Simulation summary

amorphous Ga-Zn-O with Ga:Zn = 1:1, hydroxyl's H at interstitial H (charge +1) by HSE06 on r2SCAN geometries (remark: such values missed their lab check, which had only other elements; a learned potential made the glass; some sites include a lasting rearrangement of the glass) => arithmetic mean of the ²H C_Q magnitudes at 32 sites 0.233 MHz, magnitude of the ²H NQCC C_Q, lowest of 32 sites 0.121 MHz, maximum magnitude of the ²H quadrupolar coupling constant C_Q over 32 sites 0.306 MHz, 1σ scatter of absolute ²H C_Q values over 32 sites 0.049 MHz, ²H NQCC magnitude abs(C_Q), averaged over the 6 sites where its O is bonded to 2 Ga 0.200 MHz, magnitude of the ²H NQCC C_Q, 12-site average for O–H groups bound through O to 1 Ga and 1 Zn 0.247 MHz
amorphous In-Ga-Zn oxide (In:Ga:Zn = 5:1:6), H on metal at an O vacancy holding two H (charge 0) by HSE06 on r2SCAN geometries (remark: such values missed their lab check, which had only other elements; a learned potential made the glass; some sites include a lasting rearrangement of the glass) => arithmetic mean of the ²H C_Q magnitudes at 12 sites 0.060 MHz, magnitude of the ²H NQCC C_Q, lowest of 12 sites 0.041 MHz, maximum magnitude of the ²H quadrupolar coupling constant C_Q over 12 sites 0.087 MHz, 1σ scatter of absolute ²H C_Q values over 12 sites 0.018 MHz
amorphous In-Zn-O with In:Zn = 1:5, H on metal at an O vacancy holding one H (charge +1) by HSE06 on r2SCAN geometries (remark: such values missed their lab check, which had only other elements; a learned potential made the glass; some sites include a lasting rearrangement of the glass) => mean abs(C_Q) of ²H over 3 sites coordinated by 3 Zn 0.041 MHz
amorphous In-Ga oxide (In:Ga = 1:2), hydroxyl's H at interstitial H (charge -1; with two electrons trapped on metals) by r2SCAN meta-GGA (remark: such values missed their lab check, which had only other elements; a learned potential made the glass; some sites may ionize in a larger cell; some sites aren't minima in HSE06; most sites include a lasting rearrangement of the glass; most sites are probably less stable than at charge +1) => arithmetic mean of the ²H C_Q magnitudes at 33 sites 0.234 MHz, magnitude of the ²H NQCC C_Q, lowest of 33 sites 0.060 MHz, maximum magnitude of the ²H quadrupolar coupling constant C_Q over 33 sites 0.293 MHz, 1σ scatter of absolute ²H C_Q values over 33 sites 0.047 MHz, ²H NQCC magnitude abs(C_Q), averaged over the 6 sites where its O is bonded to 2 Ga 0.207 MHz, ²H NQCC magnitude abs(C_Q), averaged over the 4 sites where its O is bonded to 2 In 0.249 MHz
amorphous In-Ga-Zn oxide (In:Ga:Zn = 1:3:2), H on metal at interstitial H (charge -1) by LAK on r2SCAN geometries (remark: such values missed their lab check, which had only other elements; a learned potential made the glass; some sites aren't minima in HSE06; some sites include a lasting rearrangement of the glass; most sites probably have a lower form) => mean absolute value of C_Q(H-2) over the 9 sites bonded to 1 In plus 1 Zn 0.052 MHz, mean abs(C_Q) of ²H over 4 sites coordinated by 2 Zn 0.068 MHz
amorphous In-Zn-O with In:Zn = 5:1, H on metal at an O vacancy holding one H (charge -1; with two electrons trapped on metals) by LAK on r2SCAN geometries (remark: such values missed their lab check, which had only other elements; a learned potential made the glass; most sites may ionize in a larger cell; some sites aren't minima in HSE06; most sites are probably less stable than at charge +1) => arithmetic mean of the ²H C_Q magnitudes at 13 sites 0.054 MHz, magnitude of the ²H NQCC C_Q, lowest of 13 sites 0.020 MHz, maximum magnitude of the ²H quadrupolar coupling constant C_Q over 13 sites 0.080 MHz, 1σ scatter of absolute ²H C_Q values over 13 sites 0.019 MHz
amorphous Ga-Zn oxide (Ga:Zn = 5:1), H on metal at interstitial H (charge -1) by LAK on r2SCAN geometries (remark: such values missed their lab check, which had only other elements; a learned potential made the glass; some sites include a lasting rearrangement of the glass; most sites probably have a lower form) => mean absolute value of C_Q(H-2) over the 13 sites bonded to 1 Ga plus 1 Zn 0.073 MHz
amorphous In-Ga-Zn oxide (In:Ga:Zn = 1:1:2), H on metal at an O vacancy holding one H (charge -1; with two electrons trapped on metals) by LAK on r2SCAN geometries (remark: such values missed their lab check, which had only other elements; a learned potential made the glass; most sites may ionize in a larger cell; some sites include a lasting rearrangement of the glass; most sites are probably less stable than at charge +1) => arithmetic mean of the ²H C_Q magnitudes at 29 sites 0.064 MHz, magnitude of the ²H NQCC C_Q, lowest of 29 sites 0.032 MHz, maximum magnitude of the ²H quadrupolar coupling constant C_Q over 29 sites 0.101 MHz, 1σ scatter of absolute ²H C_Q values over 29 sites 0.019 MHz, mean absolute value of C_Q(H-2) over the 8 sites bonded to 1 Ga plus 1 Zn 0.079 MHz, mean absolute value of C_Q(H-2) over the 5 sites bonded to 1 In plus 1 Zn 0.065 MHz